{"formula": "a-InGaZnO4 obtained at a quenching rate of 3 K ps⁻¹", "case": "Zn atom (bonded to 4 O; 3.49 Å from the defect) at interstitial H (charge -1; as a hydroxyl; nearest metals Ga at 2.2 Å, In at 2.5 Å, Zn at 2.6 Å, Ga at 2.7 Å and Ga at 2.8 Å)", "xc": "r²SCAN", "remark": "not checked against measurements; a learned potential made the glass; it may ionize in a larger cell; metals trap two of the electrons, and in HSE06 such forms are almost never as stable as charge +1; includes a lasting rearrangement of the glass; without the cell's charged background, about 0.2 eV higher per unit of positive charge; with the core hole its sign may differ", "Zn 1s binding energy shift in the initial-state approximation, relative to the Zn mean in the pristine film [eV]": 0.24, "initial-state contribution to the Zn 1s binding energy shift, referenced to the same atom with no defect present [eV]": 0.01}
{"formula": "a-InZnO (In:Zn = 1:1)", "case": "Zn atom (bonded to 4 O; 3.78 Å from the defect) at interstitial H (charge -1; as a hydroxyl; nearest metals In at 2.7 Å, In at 2.7 Å, In at 2.9 Å, In at 3.1 Å and Zn at 3.1 Å)", "xc": "r²SCAN", "remark": "not checked against measurements; a learned potential made the glass; it may ionize in a larger cell; metals trap two of the electrons, and in HSE06 such forms are almost never as stable as charge +1; includes a lasting rearrangement of the glass; without the cell's charged background, about 0.2 eV higher per unit of positive charge; with the core hole its sign may differ", "Zn 1s binding energy shift in the initial-state approximation, relative to the Zn mean in the pristine film [eV]": -0.21, "initial-state contribution to the Zn 1s binding energy shift, referenced to the same atom with no defect present [eV]": -0.16}
{"formula": "amorphous In-Ga-Zn oxide (In:Ga:Zn = 1:1:2)", "case": "Zn atom (bonded to 4 O; 4.00 Å from the defect) at an O vacancy holding two H (charge 0; as two H on metals; the missing O was bonded to 2 In and 2 Zn; nearest metals Zn at 1.8 Å, In at 2.2 Å, In at 2.4 Å, Zn at 3.0 Å and Ga at 3.4 Å)", "xc": "r²SCAN", "remark": "not checked against measurements; a learned potential made the glass; with the core hole its sign may differ", "Zn 1s binding energy shift in the initial-state approximation, relative to the Zn mean in the pristine film [eV]": 0.42, "initial-state contribution to the Zn 1s binding energy shift, referenced to the same atom with no defect present [eV]": 0.06}
{"formula": "a-InZnO (In:Zn = 1:5)", "case": "Zn atom (bonded to 4 O; 3.47 Å from the defect) at interstitial H (charge +1; as a hydroxyl; nearest metals Zn at 2.4 Å, Zn at 2.4 Å, Zn at 2.4 Å, Zn at 2.5 Å and Zn at 2.5 Å)", "xc": "r²SCAN", "remark": "not checked against measurements; a learned potential made the glass; without the cell's charged background, about 0.2 eV higher per unit of positive charge; with the core hole its sign may differ", "Zn 1s binding energy shift in the initial-state approximation, relative to the Zn mean in the pristine film [eV]": -0.17, "initial-state contribution to the Zn 1s binding energy shift, referenced to the same atom with no defect present [eV]": 0.10}
{"formula": "amorphous In-Ga-Zn oxide (In:Ga:Zn = 1:2:1)", "case": "Zn atom (bonded to 4 O; 3.90 Å from the defect) (the lower in shift of 2 such) at an O vacancy (charge +2; the missing O was bonded to 1 In, 2 Ga and 1 Zn; nearest metals Ga at 2.4 Å, Zn at 2.5 Å, In at 2.5 Å, Ga at 2.8 Å and Ga at 3.6 Å)", "xc": "r²SCAN", "remark": "not checked against measurements; a learned potential made the glass; without the cell's charged background, about 0.2 eV higher per unit of positive charge; with the core hole its sign may differ", "Zn 1s binding energy shift in the initial-state approximation, relative to the Zn mean in the pristine film [eV]": 0.07, "initial-state contribution to the Zn 1s binding energy shift, referenced to the same atom with no defect present [eV]": 0.03}
{"formula": "amorphous In-Ga-Zn-O (In:Ga:Zn = 5:1:6)", "case": "Zn atom (bonded to 4 O; 3.05 Å from the defect) at interstitial H (charge +1; as a hydroxyl; nearest metals Zn at 2.5 Å, In at 2.5 Å, Ga at 2.6 Å, Zn at 2.7 Å and Zn at 3.0 Å)", "xc": "r²SCAN", "remark": "not checked against measurements; a learned potential made the glass; includes a lasting rearrangement of the glass; without the cell's charged background, about 0.2 eV higher per unit of positive charge; with the core hole its sign may differ", "Zn 1s binding energy shift in the initial-state approximation, relative to the Zn mean in the pristine film [eV]": 0.00, "initial-state contribution to the Zn 1s binding energy shift, referenced to the same atom with no defect present [eV]": 0.09}
{"formula": "a-GaZnO (Ga:Zn = 1:1)", "case": "Zn atom (bonded to 5 O; 3.14 Å from the defect) at an O vacancy (charge 0; the missing O was bonded to 3 Ga; nearest metals Ga at 1.5 Å, Ga at 1.7 Å, Ga at 2.7 Å, Zn at 3.1 Å and Zn at 3.2 Å)", "xc": "r²SCAN", "remark": "not checked against measurements; a learned potential made the glass; with the core hole its sign may differ", "Zn 1s binding energy shift in the initial-state approximation, relative to the Zn mean in the pristine film [eV]": -0.08, "initial-state contribution to the Zn 1s binding energy shift, referenced to the same atom with no defect present [eV]": 0.18}
{"formula": "a-InZnO (In:Zn = 1:2)", "case": "Zn atom (bonded to 4 O; 1.99 Å from the defect) at an O vacancy (charge +2; the missing O was bonded to 1 In and 3 Zn; nearest metals Zn at 2.0 Å, Zn at 2.2 Å, In at 2.4 Å, Zn at 2.7 Å and Zn at 3.3 Å)", "xc": "r²SCAN", "remark": "not checked against measurements; a learned potential made the glass; includes a lasting rearrangement of the glass; without the cell's charged background, about 0.2 eV higher per unit of positive charge; with the core hole its sign may differ", "Zn 1s binding energy shift in the initial-state approximation, relative to the Zn mean in the pristine film [eV]": 0.59, "initial-state contribution to the Zn 1s binding energy shift, referenced to the same atom with no defect present [eV]": 0.46}
{"formula": "amorphous In-Ga-Zn-O (In:Ga:Zn = 5:1:3)", "case": "Zn atom (bonded to 4 O; 2.42 Å from the defect) at interstitial H (charge -1; as a hydroxyl; nearest metals Zn at 2.4 Å, Ga at 2.5 Å, In at 2.6 Å, In at 2.7 Å and In at 2.8 Å)", "xc": "r²SCAN", "remark": "not checked against measurements; a learned potential made the glass; metals trap two of the electrons, and in HSE06 such forms are almost never as stable as charge +1; without the cell's charged background, about 0.2 eV higher per unit of positive charge; with the core hole its sign may differ", "Zn 1s binding energy shift in the initial-state approximation, relative to the Zn mean in the pristine film [eV]": 0.40, "initial-state contribution to the Zn 1s binding energy shift, referenced to the same atom with no defect present [eV]": 0.50}
{"formula": "amorphous In-Ga-Zn oxide (In:Ga:Zn = 1:3:2)", "case": "Zn atom (neighbours O at 1.98, 1.99 and 2.13 Å; H at 1.63 Å; nearest metal Ga at 2.97 Å; 1.63 Å from the defect) at interstitial H (charge -1; as H on metal; nearest metals Zn at 1.6 Å, Ga at 1.8 Å, Zn at 2.8 Å, Zn at 2.9 Å and Ga at 2.9 Å)", "xc": "r²SCAN", "remark": "not checked against measurements; a learned potential made the glass; usually not the lowest form at this charge; without the cell's charged background, about 0.2 eV higher per unit of positive charge; with the core hole its sign may differ", "Zn 1s binding energy shift in the initial-state approximation, relative to the Zn mean in the pristine film [eV]": 0.43, "initial-state contribution to the Zn 1s binding energy shift, referenced to the same atom with no defect present [eV]": -0.11}
{"formula": "amorphous In-Ga-Zn-O (In:Ga:Zn = 2:2:1)", "case": "Zn atom (bonded to 4 O; 3.67 Å from the defect) at interstitial H (charge -1; as H on metal; nearest metals Zn at 1.6 Å, In at 2.3 Å, In at 2.6 Å, Ga at 3.4 Å and In at 3.6 Å)", "xc": "r²SCAN", "remark": "not checked against measurements; a learned potential made the glass; usually not the lowest form at this charge; without the cell's charged background, about 0.2 eV higher per unit of positive charge; with the core hole its sign may differ", "Zn 1s binding energy shift in the initial-state approximation, relative to the Zn mean in the pristine film [eV]": 0.11, "initial-state contribution to the Zn 1s binding energy shift, referenced to the same atom with no defect present [eV]": 0.01}
{"formula": "amorphous In-Ga-Zn-O (In:Ga:Zn = 1:1:4)", "case": "Zn atom (bonded to 4 O; 3.87 Å from the defect) at an O vacancy (charge +2; the missing O was bonded to 1 In, 1 Ga and 2 Zn; nearest metals Ga at 2.0 Å, Zn at 2.1 Å, Zn at 2.6 Å, In at 2.7 Å and Zn at 3.2 Å)", "xc": "r²SCAN", "remark": "not checked against measurements; a learned potential made the glass; includes a lasting rearrangement of the glass; without the cell's charged background, about 0.2 eV higher per unit of positive charge; with the core hole its sign may differ", "Zn 1s binding energy shift in the initial-state approximation, relative to the Zn mean in the pristine film [eV]": 0.04, "initial-state contribution to the Zn 1s binding energy shift, referenced to the same atom with no defect present [eV]": 0.28}
{"formula": "amorphous In-Ga-Zn oxide (In:Ga:Zn = 2:1:2)", "case": "Zn atom (bonded to 4 O; 2.78 Å from the defect) at interstitial H (charge -1; as a hydroxyl; nearest metals Ga at 2.3 Å, In at 2.4 Å, Zn at 2.7 Å, In at 2.7 Å and Zn at 2.8 Å)", "xc": "r²SCAN", "remark": "not checked against measurements; a learned potential made the glass; it may ionize in a larger cell; metals trap two of the electrons, and in HSE06 such forms are almost never as stable as charge +1; without the cell's charged background, about 0.2 eV higher per unit of positive charge; with the core hole its sign may differ", "Zn 1s binding energy shift in the initial-state approximation, relative to the Zn mean in the pristine film [eV]": -0.36, "initial-state contribution to the Zn 1s binding energy shift, referenced to the same atom with no defect present [eV]": -0.03}
{"formula": "amorphous In-Ga-Zn oxide (In:Ga:Zn = 3:2:1)", "case": "Zn atom (bonded to 4 O; 2.65 Å from the defect) at interstitial H (charge -1; as a hydroxyl; nearest metals Ga at 2.4 Å, Zn at 2.6 Å, In at 2.7 Å, Ga at 2.8 Å and In at 2.9 Å)", "xc": "r²SCAN", "remark": "not checked against measurements; a learned potential made the glass; it may ionize in a larger cell; metals trap two of the electrons, and in HSE06 such forms are almost never as stable as charge +1; without the cell's charged background, about 0.2 eV higher per unit of positive charge; with the core hole its sign may differ", "Zn 1s binding energy shift in the initial-state approximation, relative to the Zn mean in the pristine film [eV]": 0.06, "initial-state contribution to the Zn 1s binding energy shift, referenced to the same atom with no defect present [eV]": 0.36}
{"formula": "amorphous In-Ga-Zn-O (In:Ga:Zn = 10:1:1)", "case": "Zn atom (neighbours O at 1.91, 1.93, 2.00 and 2.06 Å; nearest metal In at 2.84 Å), pristine, quenched model 3", "xc": "r²SCAN", "remark": "not checked against measurements; a learned potential made the glass", "Zn 1s binding energy shift in the initial-state approximation, relative to the Zn mean in the pristine film [eV]": 0.43}
{"formula": "a-GaZnO (Ga:Zn = 1:2)", "case": "Zn atom (bonded to 4 O; 3.74 Å from the defect) at interstitial H (charge -1; as a hydroxyl; nearest metals Ga at 2.3 Å, Ga at 2.5 Å, Ga at 2.6 Å, Zn at 3.1 Å and Zn at 3.1 Å)", "xc": "r²SCAN", "remark": "not checked against measurements; a learned potential made the glass; metals trap two of the electrons, and in HSE06 such forms are almost never as stable as charge +1; without the cell's charged background, about 0.2 eV higher per unit of positive charge; with the core hole its sign may differ", "Zn 1s binding energy shift in the initial-state approximation, relative to the Zn mean in the pristine film [eV]": -0.46, "initial-state contribution to the Zn 1s binding energy shift, referenced to the same atom with no defect present [eV]": -0.05}